Simulation summary

α-cristobalite SiO2(101) with a single-silanol surface concentration of 4.9 × 10¹⁴ cm⁻², reaction O-H* + GeCl4 + NH3 → O-GeCl3* + NH3·HCl (first ligand exchange), lateral cell size 1.63 nm²
functional: transition-state theory on r2SCAN+rVV10
remark: this method missed its lab check on barriers; the products lie above the transition state
log10(k/s⁻¹) from the adsorbed state at 100 °C: 8.5
log10(k/s⁻¹) from the adsorbed state at 200 °C: 9.0
log10(k/s⁻¹) from the adsorbed state at 300 °C: 9.3
log10(k/s⁻¹) from the adsorbed state at 400 °C: 9.5